Compound; System; Functional; Remark; Electronic adsorption energy ΔE_ads, exothermic negative [eV]
OH/m-ZrO2(-111) adsorption system, fluorinated surface with 18.0 fluorine atoms/nm²; coverage 0.75 × 10¹⁴ cm⁻², molecular state; ωB97M-V//r2SCAN+rVV10; "not checked against measurements; the surface is metastable, as it has a lower form"; -0.69